1. Hf3BN2 (Cmcm): r2SCAN K0 250 GPa
2. As4 Ba3 Li4 (Immm): r2SCAN K0 39 GPa
3. Ca3Ga3Sn2O12 (Ia-3d): r2SCAN K0 129 GPa
4. La2 O10 Rb1 Ta1 Ti2 (P4mm): r2SCAN K0 98 GPa
5. Au1 C3 Ta2 V2 (P6_3/mmc): r2SCAN K0 228 GPa
6. Ce2 Ni1 Ru3 Si4 (P-4m2): r2SCAN K0 134 GPa
7. Al1 Fe3 Si2 (P4/mmm): r2SCAN K0 247 GPa
8. Ag1 Ni1 Y1 (Cmcm): r2SCAN K0 88 GPa
9. As1 Ca2 O12 W2 Y1 (I4_1/a): r2SCAN+rVV10 K0 117 GPa
10. B6 Ba3 Ge2 O16 (P-1): r2SCAN+rVV10 K0 85 GPa
11. Br3 In1 Mn1 (Pnma): r2SCAN+U+rVV10 K0 22 GPa
12. rhombohedral Sb (R-3m): r2SCAN+rVV10 K0 39 GPa [experiment: bulk modulus = 38.3 GPa (298 K, isothermal)]
13. Hg3 S2 Se1 (Imm2): r2SCAN K0 55 GPa
14. Ag1 Li3 S2 (Ibam): r2SCAN+rVV10 K0 43 GPa
15. Hg2 Sr3 (P4/mbm): r2SCAN K0 26 GPa
16. Co2 Fe2 Ge1 (R-3m): r2SCAN K0 184 GPa
17. Zr2RhCu (P21/m): r2SCAN K0 143 GPa
18. Hg1 Na2 O2 (I4/mmm): r2SCAN+rVV10 K0 54 GPa
19. Ba7 Bi3 O2 (I4/mmm): r2SCAN K0 35 GPa
20. As1 Cu1 Na2 (Cmcm): r2SCAN+rVV10 K0 36 GPa
21. S1 Se1 Tb2 (R-3m): r2SCAN K0 92 GPa
22. W2O5 (P2/m): r2SCAN+U K0 213 GPa
23. Cd2PCl2 (P21/c): r2SCAN+rVV10 K0 48 GPa
24. Gd2BiO2 (I4/mmm): r2SCAN K0 73 GPa